Calculated properties

r²SCAN run on HfNbTi2C4 (Cm, No. 8) finished: cell length a = 10.45 Å, lattice parameter b = 3.149 Å, unit cell dimension c = 5.446 Å, D_calc = 7.814 g/cm3, mean nearest-neighbour (NN) spacing = 2.186 Å, ∠(a, c) of the conventional cell = 100.0 deg
r²SCAN run on Cu2HgSiSe4 (Pmn21), Fe substituting for Si, 1 in 4 finished: cell length a = 8.026 Å, lattice parameter b = 6.826 Å, unit cell dimension c = 6.608 Å, average distance from the dopant site to its 4 nearest neighbors = 2.374 Å, ΔV/V (per-atom volumes) = 0.322 %
r²SCAN run on Y3In4 (R-3), Zn substituting for In (8-fold site), 1 in 16 finished: cell length a = 14.04 Å, unit cell dimension c = 6.372 Å, average distance from the dopant site to its 8 nearest neighbors = 3.066 Å, ΔV/V (per-atom volumes) = -1.115 %
r²SCAN run on yttrium tetraboride (P4/mbm, No. 127), La replacing Y, 1 in every 8 substituted finished: cell length a = 7.131 Å, unit cell dimension c = 4.041 Å, average distance from the dopant site to its 18 nearest neighbors = 2.854 Å, ΔV/V (per-atom volumes) = 1.379 %
r²SCAN run on magnesium cyanamide (P6_3/mmc, No. 194), Sb replacing Mg, 1 in every 18 substituted finished: cell length a = 3.313 Å, unit cell dimension c = 9.407 Å, average distance from the dopant site to its 6 nearest neighbors = 2.480 Å, ΔV/V (per-atom volumes) = 2.948 %
r²SCAN run on BeHg2Te3 (P1, No. 1), Ag replacing Hg (site 2 of 4), 1 in every 8 substituted finished: cell length a = 4.354 Å, lattice parameter b = 7.739 Å, unit cell dimension c = 11.71 Å, average distance from the dopant site to its 4 nearest neighbors = 2.746 Å, ΔV/V (per-atom volumes) = -1.616 %
r²SCAN run on B5P2As2Sb (Imm2) finished: cell length a = 3.373 Å, lattice parameter b = 3.375 Å, unit cell dimension c = 23.99 Å
r²SCAN run on Zn6S5Se (P31m) finished: cell length a = 6.647 Å, unit cell dimension c = 6.298 Å
r²SCAN run on NbRhAs2 (Pnma), Ni substituting for Rh, 1 in 8 finished: cell length a = 5.701 Å, lattice parameter b = 3.548 Å, unit cell dimension c = 12.82 Å, average distance from the dopant site to its 5 nearest neighbors = 2.461 Å, ΔV/V (per-atom volumes) = -0.653 %
r²SCAN run on CsRbSb2S4 (C2) finished: cell length a = 9.198 Å, lattice parameter b = 10.27 Å, unit cell dimension c = 6.890 Å
PBEsol run on EuHgSnS4 (Ama2), Ga substituting for Hg, 1 in 4 finished: cell length a = 10.11 Å, lattice parameter b = 10.15 Å, unit cell dimension c = 6.553 Å, average distance from the dopant site to its 4 nearest neighbors = 2.335 Å, ΔV/V (per-atom volumes) = -0.707 %
r²SCAN run on Ti7VCN7 (R3m, No. 160), As replacing N (site 5 of 7), 4.76% As doping finished: cell length a = 3.018 Å, unit cell dimension c = 59.38 Å, average distance from the dopant site to its 6 nearest neighbors = 2.404 Å, ΔV/V (per-atom volumes) = 3.372 %
r²SCAN run on Ag2ZnCl4 (I-4, No. 82) finished: cell length a = 5.711 Å, unit cell dimension c = 10.98 Å
r²SCAN run on Ta3Ga2N (P4_132, No. 213), P replacing N, 12.5% P doping finished: cell length a = 7.034 Å, average distance from the dopant site to its 6 nearest neighbors = 2.378 Å, ΔV/V (per-atom volumes) = 2.368 %
HSE06 run on MgZnSSe (P6_3mc, No. 186) finished: cell length a = 4.028 Å, unit cell dimension c = 13.04 Å, D_calc = 3.638 g/cm3, mean nearest-neighbour (NN) spacing = 2.404 Å, minimum nearest-neighbour distance = 2.352 Å
PBEsol run on clausthalite (lead(II) selenide), Be replacing Pb, 1 in every 16 substituted finished: cell length a = 6.094 Å, ΔV/V (per-atom volumes) = -0.438 %
r²SCAN run on BaCa3Pd (I4mm, No. 107), Au replacing Pd, 1 in every 5 substituted finished: cell length a = 5.811 Å, unit cell dimension c = 11.93 Å, average distance from the dopant site to its 6 nearest neighbors = 2.984 Å, ΔV/V (per-atom volumes) = 0.977 %
r²SCAN run on Sr2ZrMnO6 (Fm-3m, No. 225), La replacing Sr, 1 in every 8 substituted (remark: not the ground state) finished: cell length a = 7.933 Å, average distance from the dopant site to its 12 nearest neighbors = 2.752 Å, ΔV/V (per-atom volumes) = 0.747 %
r²SCAN run on PtPS (P213), Cl substituting for S, 1 in 16 finished: cell length a = 5.855 Å, d_avg (doped site to nearest atom) = 2.107 Å, ΔV/V (per-atom volumes) = 0.678 %
r²SCAN run on W4Mo (I4/m, No. 87) finished: cell length a = 7.078 Å, unit cell dimension c = 3.165 Å
r²SCAN run on KAg2AlF6 (R-3, No. 148), Hg replacing Al, 1 in every 4 substituted finished: cell length a = 5.844 Å, unit cell dimension c = 15.02 Å, average distance from the dopant site to its 6 nearest neighbors = 2.301 Å, ΔV/V (per-atom volumes) = 3.427 %
r²SCAN run on Sr3Al2SnO9 (P-3m1) finished: cell length a = 5.497 Å, unit cell dimension c = 6.750 Å, D_calc = 5.447 g/cm3, mean nearest-neighbour (NN) spacing = 2.070 Å, mean separation ⟨d⟩ between strontium and its 12 closest neighbors = 2.752 Å
HSE06 run on chalcopyrite silver aluminium sulfide (I-42d, No. 122), Mo replacing Ag, 1 in every 8 substituted finished: cell length a = 5.744 Å, unit cell dimension c = 10.39 Å, average distance from the dopant site to its 4 nearest neighbors = 2.586 Å, ΔV/V (per-atom volumes) = 0.134 %
r²SCAN run on HfNi6Ga6 (C2/m, No. 12), Zn replacing Ga (site 3 of 3), 1 in every 12 substituted finished: cell length a = 9.462 Å, lattice parameter b = 8.457 Å, unit cell dimension c = 4.919 Å, average distance from the dopant site to its 6 nearest neighbors = 2.464 Å, ΔV/V (per-atom volumes) = -0.145 %
r²SCAN run on BaCu2Al3 (Cmcm, No. 63), Ni replacing Cu, 1 in every 8 substituted finished: cell length a = 10.90 Å, lattice parameter b = 8.037 Å, unit cell dimension c = 5.185 Å, average distance from the dopant site to its 8 nearest neighbors = 2.516 Å, ΔV/V (per-atom volumes) = -0.730 %
HSE06 run on CdZn3S4 (R3m, No. 160) finished: cell length a = 3.907 Å, unit cell dimension c = 38.65 Å, D_calc = 4.259 g/cm3, mean nearest-neighbour (NN) spacing = 2.369 Å, minimum nearest-neighbour distance = 2.341 Å
r²SCAN run on Mo4Ni3 (Cmmm), Mn substituting for Mo (15-fold site), 1 in 16 finished: cell length a = 4.731 Å, lattice parameter b = 8.197 Å, unit cell dimension c = 4.793 Å, average distance from the dopant site to its 15 nearest neighbors = 2.832 Å, ΔV/V (per-atom volumes) = 0.080 %
r²SCAN+rVV10 run on Pt2Se3Te (C2/m, No. 12) finished: cell length a = 12.35 Å, lattice parameter b = 3.820 Å, unit cell dimension c = 12.35 Å
r²SCAN run on KBiSTe (R3m, No. 160) finished: cell length a = 4.339 Å, unit cell dimension c = 23.52 Å
PBEsol run on LaPTe, (010) film, about 8 Å thick (on the ordered crystal's own axes) finished: cell length a = 7.732 Å, lattice parameter b = 10.12 Å, mean nearest-neighbour (NN) spacing = 2.725 Å, separation of the outermost nuclei along the surface normal = 6.861 Å
r²SCAN+rVV10 run on GeSb4S7 (P2_1/m, No. 11), Cl replacing S (site 6 of 7), 1 in every 28 substituted finished: cell length a = 11.30 Å, lattice parameter b = 3.874 Å, unit cell dimension c = 13.94 Å, average distance from the dopant site to its 3 nearest neighbors = 2.864 Å, ΔV/V (per-atom volumes) = 0.569 %
r²SCAN run on PtRh2S4 (I4_1/amd, No. 141), Sb replacing S, 1 in every 16 substituted finished: cell length a = 7.017 Å, unit cell dimension c = 9.952 Å, average distance from the dopant site to its 4 nearest neighbors = 2.565 Å, ΔV/V (per-atom volumes) = 2.115 %